First-principles data

reaction Mo((CH3)3CN)2(N(CH3)2)2* → Mo((CH3)3CN)2(CH3NCH2)(N(CH3)2)* + H* on Mo(110) precovered with 9.1 NH per nm², surface cell area 1.75 nm² by rev-vdW-DF2 (remark: this method missed its lab check on clean surfaces' barriers; the layer rearranges into a higher form than its reference, and a lower one may exist; it binds differently on the clean surface) -> transition-state energy relative to that on the clean surface, both referenced to the gas phase 4.03 eV
vacancy-compensated Ca-doped ZrO2 (monoclinic, P21/c) with 3.12% Ca on cation sites and 1.56% vacancies on O sites, in-plane lattice fixed to the polar phase's (111) plane at +3% biaxial strain, most stable orientation of this phase, one Zr31CaO63 special quasirandom structure by r²SCAN+rVV10 -> mean atomic charge of Ca from Bader analysis 1.58 e, mean atomic charge of Zr from Bader analysis 2.68 e, mean atomic charge of O from Bader analysis -1.34 e
5-atom ruthenium cluster supported on hydroxylated α-Al2O3(0001) bearing 15.3 bridging OH per square nanometre, lowest total energy among the structures sampled, no cluster-surface reaction by r²SCAN+rVV10 (remark: this method missed its lab check; the program warned about an electronic state) -> energy per atom relative to the bulk metal 3.28 eV, cluster binding energy per atom with respect to atoms in vacuum (> 0 if bound) 3.40 eV, fragmentation energy into adsorbed clusters of 3 and 2 atoms 3.87 eV
α-cristobalite SiO2(101) terminated by 4.9 non-geminal single silanol groups per nm², reaction O-HfCl3* + H2O + H2O → O-HfCl2(OH)* + HCl + H2O (co-reactant's ligand exchange; following O-H* + HfCl4 → O-HfCl3* + HCl; the grafted Hf is bonded to one O and one OH of the surface), 1.63 nm² surface cell by transition-state theory on RPBE//r²SCAN+rVV10 (remark: r2SCAN+rVV10 missed its lab check on barriers; a lower path may exist; the products lie above the transition state; the saddle may be that of another motion) -> log10 k (s⁻¹) for barrier crossing from the adsorbed state, 100 °C 0.6, log10 k (s⁻¹) for barrier crossing from the adsorbed state, 200 °C 3.2, log10 k (s⁻¹) for barrier crossing from the adsorbed state, 300 °C 4.9, log10 k (s⁻¹) for barrier crossing from the adsorbed state, 400 °C 6.1
gaseous SiMe2(CF3), name: dimethyl(trifluoromethyl)silicon by ωB97M-V without VV10//ωB97X-D3(BJ) -> molecular dipole moment 3.05 D
reduced-density amorphous InGaZnO4 (ρ = 5.24 g cm⁻³), 24 In atoms, sample 4, generated by quenching, no defect introduced by r²SCAN with semicore states (remark: such values missed their lab check, which had only other elements; a learned potential made the glass) -> mean absolute ¹¹⁵In quadrupolar coupling constant C_Q over all sites 240 MHz, average absolute nuclear quadrupole coupling constant (C_Q) of ¹¹⁵In for the 18 sites with 5-fold oxygen coordination 230 MHz, average absolute nuclear quadrupole coupling constant (C_Q) of ¹¹⁵In for the 4 sites with 6-fold oxygen coordination 236 MHz
gas-phase reaction WCl5 + Si(NH2)4 → W(NHSi(NH2)3)Cl4 + HCl, second reactant: a molecular model of an amino group; surface modeled: silicon nitride by PW6B95-D3(BJ)//ωB97X-D3(BJ) (remark: not checked against measurements; the new group bends back onto the metal, which a surface may not allow; strong spin-orbit coupling is left out) -> enthalpy of reaction at 298 K -72.0 kJ mol⁻¹
clean Cu(111), reaction MoO2Cl2 → MoO2Cl* + Cl*, 0.88 nm² supercell by r²SCAN+rVV10 (remark: not checked against measurements) -> reaction energy to the adsorbed products relative to the separated reactants (annealed surface) -1.91 eV
clean W(110), bis(cyclopentadienyl)dihydridomolybdenum adsorbed on a full inhibitor layer of aniline (bound by aniline → C6H6N* + ½ H2; 2.0 per nm²), 1.48 nm² supercell by transition-state theory on r²SCAN+rVV10 (remark: not checked against measurements; with estimated vibrations) -> Arrhenius activation energy E_a,des for desorption of the intact molecule, T = 250 °C 1.48 eV, log10 of the desorption prefactor of the molecularly adsorbed species in s⁻¹ at 250 °C 17.9, log10(k_des/s⁻¹) for molecular desorption at 150 °C 0.2, log10(k_des/s⁻¹) for molecular desorption at 250 °C 3.6, log10(k_des/s⁻¹) for molecular desorption at 350 °C 5.9
unsupported 5-cation-layer Hf0.5Zr0.5O2 (-111) slab cleaved from the monoclinic P21/c phase, cations ordered in alternating Hf and Zr planes, 2 H2O per surface, in-plane cell area 44 Å² by PBEsol on r²SCAN+rVV10 geometries (remark: not checked against measurements) -> E − E_ref (ref.: bulk monoclinic P21/c with isolated H2O at 0 K) 46.3 meV per cation
TiO2 (anatase, 8 f.u.) with Ti partially replaced by 1 Mg and 1 W, most stable configuration found, fully relaxed cell by GGA-PBEsol (remark: the same calculation in r2SCAN+rVV10 missed its lab check; these methods wrongly put other TiO2 phases below rutile) -> E − E_rutile -67.8 meV per formula unit
amorphous phase of In-Ga-Zn-O with 2:3:1 cation stoichiometry, O atom (bonded to 1 In, 1 Ga and 2 Zn; 3.74 Å from the defect) at an O vacancy holding two H (charge 0; as two H on metals; the missing O was bonded to 1 In and 2 Ga; nearest metals Ga at 1.8 Å, In at 2.1 Å, Ga at 2.5 Å, Zn at 3.3 Å and Ga at 3.4 Å) by r²SCAN (remark: such values missed their lab check; a learned potential made the glass) -> oxygen-17 quadrupolar coupling C_Q 2.56 MHz, asymmetry parameter of the nuclear quadrupole interaction 0.70
amorphous phase of In-Ga-Zn-O with 1:1:2 cation stoichiometry, In atom (bonded to 6 O; 3.83 Å from the defect) at an O vacancy holding one H (charge -1; as H on metal; the missing O was bonded to 1 Ga and 2 Zn; nearest metals Zn at 1.6 Å, Zn at 1.9 Å, Ga at 2.0 Å, Zn at 2.9 Å and Ga at 3.3 Å) by LAK on r²SCAN geometries (remark: such values missed their lab check, which had only other elements; a learned potential made the glass; it may ionize in a larger cell; metals trap two of the electrons, and in HSE06 such forms are almost never as stable as charge +1) -> ¹¹⁵In NMR quadrupolar coupling parameter C_Q -160 MHz
monoclinic HfO2 (space group P21/c), ruthenium interstitial, M_tot = 2 μ_B at q = +2, M_tot = 1 μ_B at q = +1 by DD-r²SCAN (remark: the spin is unsure; the host also self-traps holes; such values missed their lab check) -> full width at half maximum of the emission band at 0 K for hole capture at charge +1 0.52 eV
amorphous phase of In-Ga-Zn-O with 1:3:6 cation stoichiometry, O atom (bonded to 1 In, 1 Ga and 2 Zn at 1.85 to 2.63 Å), sample 2, generated by quenching, no defect introduced by HSE06 on r²SCAN geometries (remark: such values missed their lab check; a learned potential made the glass) -> oxygen-17 quadrupolar coupling C_Q 3.00 MHz
zinc-blende AlP (space group F-43m), yttrium-for-aluminum substitution, neutral charge state by r²SCAN -> onsite force constant Φ_ii of the yttrium atom along any direction 11.0 eV/Å²
orthorhombic IrSi (space group Pnma), free-standing [010] nanowire (d = 0.74 nm), 10 atoms per unit cell, composition Ir5Si5 by PBEsol on rescaled r²SCAN geometries (remark: not checked against measurements) -> excess energy with respect to bulk at 0 K 1.301 eV/atom, excess energy normalized by the nominal surface area at 0 K 2.75 J/m²
second intermediate in the aqueous cleavage of the Si-N bond of Si(NH2)2F-NHSiH3 (a cluster model of silicon nitride) by acid hydrolysis with H3O⁺, 1 further explicit water, etchant at 1 mol/L, associative path; at this point: adduct by ωB97M-V/SMD//B3LYP-D4 -> Si–N(leaving group) Wiberg bond index 0.80, IAO net charge q(Si) of the central atom 1.85 e, IAO partial charge of the leaving nitrogen atom -1.19 e, Wiberg bond index of the newly formed Si–O bond 0.77
gaseous Zn(SH)2, name: bis(sulfanyl)zinc by ωB97M-V//ωB97X-D3(BJ) -> E(cation//cation) − E(cation//neutral) -0.18 eV
T1-Mo5Si3 by PBEsol + Boltzmann transport (remark: the same calculation in r2SCAN missed its lab check; the mean free path is too short for Boltzmann transport to be reliable) -> ρ_ph along the a axis at 673 K 101 μΩ cm, phonon-limited electrical resistivity along c at 673 K 114 μΩ cm, ρ_ph,avg at 673 K (average over directions) 105 μΩ cm
intermediate of the gas-phase ligand exchange Ir(acac)(CO)2 + SiH3N(CH3)2 → Ir(N(CH3)2)(CO)2 + SiH3OC(CH3)(CHC(CH3)(O)), singlet, with both the old and the new bonds; acac: acetylacetonate by r²SCAN-D4//ωB97X-D3(BJ) (remark: not checked against measurements) -> H_rel (298 K, separated reactants as zero) 10.0 kJ mol⁻¹
zinc-blende BP (space group F-43m), beryllium-for-boron substitution, charge state -1, free-carrier scattering neglected, defect concentration 1 × 10²⁰ cm⁻³ by HSE06 (partly with r²SCAN force constants) + T-matrix and Boltzmann transport (remark: the same calculation in r2SCAN missed its lab check on dopants that give free carriers) -> ⟨τ_ph-def⁻¹⟩ at 1.5 THz (mass difference only) 0.00011 ns⁻¹, ⟨τ_ph-def⁻¹⟩ at 2 THz (mass difference only) 0.00036 ns⁻¹, ⟨τ_ph-def⁻¹⟩ at 3 THz (mass difference only) 0.0019 ns⁻¹, ⟨τ_ph-def⁻¹⟩ at 4 THz (mass difference only) 0.0063 ns⁻¹, ⟨τ_ph-def⁻¹⟩ at 6 THz (mass difference only) 0.043 ns⁻¹, ⟨τ_ph-def⁻¹⟩ at 8 THz (mass difference only) 0.19 ns⁻¹
amorphous indium zinc oxide with an atomic In:Zn ratio of 1:2, In atom (bonded to 6 O; 3.35 Å from the defect) at interstitial H (charge +1; as a hydroxyl; nearest metals Zn at 2.5 Å, Zn at 2.6 Å, In at 2.6 Å, In at 2.6 Å and Zn at 2.8 Å) by HSE06 on r²SCAN geometries (remark: such values missed their lab check, which had only other elements; a learned potential made the glass) -> ¹¹⁵In NMR quadrupolar coupling parameter C_Q 303 MHz
β-Si3N4 (space group P63/m), phosphorus-for-silicon substitution complexed with a carbon-for-silicon substitution, charge -3, C1 symmetry, local vibrational mode: the 4th highest of 5 found about its light atoms, in a phonon gap by r²SCAN (remark: its lab check passed, but had no case like this; the defect has a further local mode, which wasn't calculated; further local modes may be missing; may lie within the host's longitudinal optical band) -> harmonic wavenumber ν̃ 771 cm⁻¹, harmonic wavenumber ν̃ with the defect's carbon-12 atom replaced by carbon-13 768 cm⁻¹, ν̃_harm (¹⁴N → ¹⁵N at an N 1.54 Å from the defect C) 765 cm⁻¹
Si dangling bond (backed by two Si and one O) with added F near the interface of La-doped HfO2/SiO2 on Si(001), 0.4 Å from the bottom SiO2/Si(001) interface (interface 4), on the Si side by HISS (remark: one site in one model; shallow levels aren't counted; a lower structure may be missing) -> stable charge state throughout the Si band gap 0.00 e
zinc-blende GaSb, phosphorus-for-antimony substitution, electrically neutral, 1x10^20 defects/cc by PBEsol (partly with r²SCAN force constants) + T-matrix and Boltzmann transport (remark: the same calculation in r2SCAN missed its lab check; the host's gap nearly or wholly closes in this functional) -> average rate of phonon scattering by defects at 0.5 THz from bond-stiffness changes alone 0.0094 ns⁻¹, average rate of phonon scattering by defects at 1 THz from bond-stiffness changes alone 0.34 ns⁻¹, average rate of phonon scattering by defects at 1.5 THz from bond-stiffness changes alone 12 ns⁻¹, average rate of phonon scattering by defects at 2 THz from bond-stiffness changes alone 24 ns⁻¹, average rate of phonon scattering by defects at 3 THz from bond-stiffness changes alone 0.76 ns⁻¹
clean Co(0001), reaction CoCp2 → C10H9Co* + H* (by C-H scission; CoCp2 = bis(cyclopentadienyl)cobalt) at a full inhibitor layer of acetylacetone (enol) (bound by Hacac → C5H7O2* + ½ H2; 2.7 per nm²), 1.47 nm² supercell by r²SCAN+rVV10 (remark: not checked against measurements; its electronic state is in doubt; the inhibitors move aside, over an unknown barrier) -> reaction energy before product desorption, relative to the separated reactants 0.58 eV
TiO2 in the rutile structure with Ga on 2 of the Ti sites and 1 O site left vacant in 8 formula units, (101) film with in-plane lattice fixed to RuO2, most favorable arrangement found, P1 symmetry, in the ideal rutile frame, one domain, fixed-cell response at 0 K by GGA-PBEsol (remark: the same calculation in r2SCAN+rVV10 missed its lab check; for one orientation of the dopants; undoped rutile TiO2 comes out much too soft) -> lowest principal value of the static dielectric constant κ 52.5, middle principal value of the diagonalised static permittivity tensor 77.2, largest principal component of the total (electronic + ionic) static dielectric tensor 113
the gas-phase dissociative ionization e⁻ + Se(NH2)(NEtMe) → Se(NH2) + NEtMe⁺ (rearranged) + 2 e⁻ by B2GP-PLYP-D3(BJ)//ωB97X-D3(BJ) (remark: not checked against measurements) -> thermochemical threshold at 0 K 7.09 eV
Ir(111), with a quarter layer of O in fcc hollows (2×2), surface Ir atom (bonded to H and 9 Ir; 1.2 Å below the adsorbate-free surface's top heavy atom; one of 2 alike) beside intact adsorbed SiMe2(NMe2)2, coverage 0.98 per nm² by PBEsol ΔSCF on r²SCAN+rVV10 geometries (remark: its lab check passed, but had no case like this) -> Ir 4f7/2 core-electron binding energy (CEBE) from E_F on a scale anchored to one measured line 60.29 eV, Ir 4f7/2 chemical shift referenced to the substrate's own Ir 4f7/2 line -0.51 eV
the gas-phase ion-pair formation e⁻ + CoOCl → CoO⁺ + Cl⁻ + e⁻ by PBE0-D3(BJ)//ωB97X-D3(BJ) (remark: not checked against measurements) -> thermochemical threshold at 0 K 9.19 eV
carbon-depositing step CH2C* → CH2* + C* on mixed cobalt/silicon-terminated CoSi(100) by harmonic transition-state theory on optB88-vdW//rev-vdW-DF2 (remark: the same calculation in rev-vdW-DF2 missed its lab check on barriers; the surface itself rearranges) -> log10 of the reverse reaction rate per site in s⁻¹ at unit coverages and 300 °C 4.6